Computed values

With DFT (PBEsol), we obtain for cubic Ta6PdGa [Pm-3, #200] a DOS within ~0.2 eV of EF of 1.432 states/eV per atom.

Calculations on trigonal HfTaSnS6 [P3m1, #156] with MS2 yield a DOS within ~0.2 eV of EF of 0.267 states/eV per atom.

With optB88-vdW, we obtain for orthorhombic IrPtNiSi3 [Pmm2, #25] a DOS within ~0.2 eV of EF of 0.414 states/eV per atom.

Calculations on rhombohedral W2Co3Ni3 [R32, #155] (+0.75% biaxial strain in the (0001) plane) with DFT (PBEsol) yield a DOS within ~0.2 eV of EF of 0.764 states/eV per atom, an elastic strain energy of 1.764 meV/atom and an average in-plane stress (tensile positive) of 3.287 GPa.

With HSE06 hybrid DFT, we obtain for Pd6IrPt [P4/mmm] a DOS within ~0.2 eV of EF of 0.821 states/eV per atom.

With DFT-LDA, we obtain for tetragonal ScRh2NiB [P4/mmm, #123] a DOS within ~0.2 eV of EF of 0.055 states/eV per atom.

Calculations on hexagonal Mn3Ge [P63/mmc, #194] (+1.5% uniaxial strain along [0001], other dimensions held) with DFT (PBEsol) yield a DOS within ~0.2 eV of EF of 1.237 states/eV per atom, a spin polarisation in the vicinity of the Fermi level of 48.16 %, a maximum spin magnetic moment on a single atom of 1.509 μB, an elastic strain energy of 2.668 meV/atom and a longitudinal stress in uniaxial tension (+) or compression (−) of 5.883 GPa. In the lab, unstrained Mn3Ge (hexagonal, P63/mmc) shows an ordered moment of 2 μB (for Mn, neutron diffraction).

Calculations on cubic MnRh2Ga [Fm-3m, #225] with r2SCAN meta-GGA yield a DOS within ~0.2 eV of EF of 0.592 states/eV per atom, a mean magnitude of the group velocity on the Fermi surface of 3.246 10⁵ m/s, a spin polarisation in the vicinity of the Fermi level of 61.73 %, a Hill shear modulus of 92.96 GPa, a modulus of elasticity (Hill average) of 240.5 GPa and an elastic stiffness c11 of 283.7 GPa.

Calculations on cubic MgTaCo2 [Fm-3m, #225] (on the lattice of MgZrCo2) with r2SCAN meta-GGA yield a DOS within ~0.2 eV of EF of 0.371 states/eV per atom, a mean magnitude of the group velocity on the Fermi surface of 4.347 10⁵ m/s, a spin polarisation in the vicinity of the Fermi level of 79.61 %, a Hill shear modulus of 84.14 GPa, a modulus of elasticity (Hill average) of 207.4 GPa and an elastic stiffness c11 of 227.1 GPa.

Calculations on La2V2B3 [C2/m] with DFT (PBEsol) yield a DOS within ~0.2 eV of EF of 0.602 states/eV per atom.

With r2SCAN+rVV10, we obtain for tetragonal CaCo2Sn2 [I4/mmm, #139] a DOS within ~0.2 eV of EF of 0.465 states/eV per atom.

Calculations on tetragonal Ru4IrRhSi2 [P-4m2, #115] (on the lattice of Fe4IrRhSi2) with r2SCAN meta-GGA yield a DOS within ~0.2 eV of EF of 0.753 states/eV per atom, a spin polarisation in the vicinity of the Fermi level of -15.54 % and a maximum spin magnetic moment on a single atom of 1.379 μB.